Simulation summary

Calculations on Ti3PN2 (space group P63/mmc, no. 194) with r2SCAN meta-GGA yield a mean atomic volume of 11 Å³/atom. With r2SCAN meta-GGA, we obtain for V2MoRh9 (space group R3m) a mean atomic volume of 14 Å³/atom. Calculations on Y3Mg2AgAu2In (space group Amm2) with r2SCAN meta-GGA yield a mean atomic volume of 23 Å³/atom. With r2SCAN meta-GGA, we obtain for Sr6NiZn (space group Amm2, no. 38) a mean atomic volume of 45 Å³/atom.